Computed values

## amorphous In-Ga-O with In:Ga = 2:1, O atom (neighbours Ga at 1.93 Å (which has 5 O), In at 2.13 Å (5 O), In at 2.14 Å (5 O); 2.8 Å from the defect) at an O vacancy (charge 0; the missing O was bonded to 2 In and 1 Ga; nearest metals Ga at 1.7 Å, In at 1.9 Å, In at 2.4 Å, In at 3.0 Å and Ga at 3.1 Å)
LAK on r²SCAN geometries results
remark: such values missed their lab check; a learned potential made the glass
¹⁷O quadrupole coupling constant (C_Q): 3.91 MHz
electric field gradient asymmetry parameter: 0.25

## amorphous In-Ga-O with In:Ga = 1:2, O atom (bonded to 1 In and 2 Ga; 2.64 Å from the defect) at interstitial H (charge -1; as H on metal; nearest metals Ga at 1.7 Å, Ga at 1.9 Å, In at 3.3 Å, Ga at 3.4 Å and Ga at 3.4 Å)
HSE06 on r²SCAN geometries results
remark: such values missed their lab check; a learned potential made the glass; usually not the lowest form at this charge
¹⁷O quadrupole coupling constant (C_Q): 5.16 MHz

## amorphous Ga-Zn-O with Ga:Zn = 2:1, O atom (bonded to 2 Ga and 1 Zn; to 2 Ga and 2 Zn without the defect; 3.10 Å from the defect) at interstitial H (charge -1; as H on metal; nearest metals Zn at 1.7 Å, Ga at 1.7 Å, Ga at 3.2 Å, Ga at 3.3 Å and Ga at 3.4 Å)
HSE06 on r²SCAN geometries results
remark: such values missed their lab check; a learned potential made the glass; usually not the lowest form at this charge; includes a lasting rearrangement of the glass
¹⁷O quadrupole coupling constant (C_Q): 4.77 MHz

## a-InGaZnO (In:Ga:Zn = 2:1:2), O atom (bonded to 1 In, 1 Ga and 2 Zn; 2.53 Å from the defect) at interstitial H (charge -1; as H on metal; nearest metals In at 1.8 Å, Zn at 1.9 Å, Ga at 2.7 Å, Zn at 2.8 Å and In at 3.6 Å)
r²SCAN results
remark: such values missed their lab check; a learned potential made the glass; usually not the lowest form at this charge; includes a lasting rearrangement of the glass
¹⁷O quadrupole coupling constant (C_Q): 2.26 MHz
electric field gradient asymmetry parameter: 0.89

## amorphous InGaZnO4 (cooled at 3 K/ps), O atom (neighbours Ga at 1.85 Å (which has 5 O), Zn at 2.15 Å (4 O), In at 2.23 Å (6 O), In at 2.25 Å (5 O); 2.44 Å from the defect) at an O vacancy (charge +2; the missing O was bonded to 2 In and 1 Ga; nearest metals Ga at 2.3 Å, In at 2.5 Å, Zn at 2.6 Å, In at 2.9 Å and Zn at 3.2 Å)
r²SCAN results
remark: such values missed their lab check; a learned potential made the glass; includes a lasting rearrangement of the glass
¹⁷O quadrupole coupling constant (C_Q): 3.80 MHz
electric field gradient asymmetry parameter: 0.53

## amorphous In-Ga-Zn oxide (In:Ga:Zn = 1:2:1), O atom (bonded to 2 Ga and 1 Zn; 2.76 Å from the defect) at an O vacancy holding one H (charge -1; as H on metal; the missing O was bonded to 1 In, 1 Ga and 1 Zn; nearest metals In at 1.6 Å, Zn at 1.9 Å, Ga at 2.1 Å, Ga at 3.1 Å and Ga at 3.3 Å)
r²SCAN results
remark: such values missed their lab check; a learned potential made the glass; it may ionize in a larger cell; metals trap two of the electrons, and in HSE06 such forms are almost never as stable as charge +1; includes a lasting rearrangement of the glass
¹⁷O quadrupole coupling constant (C_Q): 4.77 MHz
electric field gradient asymmetry parameter: 0.47

## amorphous In-Ga-Zn oxide (In:Ga:Zn = 2:1:3), O atom (bonded to 3 In; to 3 In and 1 Zn without the defect; 2.60 Å from the defect) at an O vacancy (charge +2; the missing O was bonded to 3 In and 1 Ga; nearest metals In at 2.2 Å, In at 2.3 Å, In at 2.5 Å, Ga at 2.6 Å and Ga at 3.1 Å)
LAK on r²SCAN geometries results
remark: such values missed their lab check; a learned potential made the glass
¹⁷O quadrupole coupling constant (C_Q): 4.31 MHz

## amorphous In-Zn-O with In:Zn = 5:1, O atom (bonded to 4 In; 3.14 Å from the defect) at an O vacancy with one H 2.3 Å away (charge -1; as H on metal; the missing O was bonded to 1 In and 2 Zn; the metals nearest to the vacant site are Zn at 1.5 Å, Zn at 1.6 Å, In at 1.8 Å, In at 3.0 Å and In at 3.7 Å)
HSE06 on r²SCAN geometries results
remark: such values missed their lab check; a learned potential made the glass; it may ionize in a larger cell; metals trap two of the electrons, and in HSE06 such forms are almost never as stable as charge +1
¹⁷O quadrupole coupling constant (C_Q): 2.18 MHz

## amorphous In-Ga oxide (In:Ga = 1:5), O atom (bonded to 1 In and 2 Ga at 1.81 to 2.08 Å), defect-free, quenched sample 7
r²SCAN results
remark: such values missed their lab check; a learned potential made the glass
¹⁷O quadrupole coupling constant (C_Q): 5.68 MHz
electric field gradient asymmetry parameter: 0.16

## amorphous In-Ga-O with In:Ga = 1:1, O atom (bonded to 2 In and 1 Ga; 3.94 Å from the defect) at interstitial H (charge +1; as a hydroxyl; nearest metals Ga at 2.5 Å, In at 2.7 Å, In at 2.7 Å, Ga at 2.8 Å and In at 3.1 Å)
r²SCAN results
remark: such values missed their lab check; a learned potential made the glass; the sign means little, as η is near 1
¹⁷O quadrupole coupling constant (C_Q): 3.04 MHz
electric field gradient asymmetry parameter: 0.94

## amorphous In-Zn oxide (In:Zn = 1:5), O atom (bonded to 4 Zn at 1.95 to 2.00 Å), defect-free, quenched sample 5
HSE06 on r²SCAN geometries results
remark: such values missed their lab check; a learned potential made the glass
¹⁷O quadrupole coupling constant (C_Q): 1.17 MHz

## amorphous In-Zn oxide (In:Zn = 1:3), O atom (bonded to 1 In and 3 Zn; 3.25 Å from the defect) (the lower in coupling of 2 such) at an O vacancy holding one H (charge +1; as H on metal; the missing O was bonded to 1 In and 3 Zn; nearest metals Zn at 2.0 Å, Zn at 2.1 Å, In at 2.4 Å, Zn at 2.8 Å and Zn at 3.4 Å)
r²SCAN results
remark: such values missed their lab check; a learned potential made the glass
¹⁷O quadrupole coupling constant (C_Q): -2.07 MHz
electric field gradient asymmetry parameter: 0.69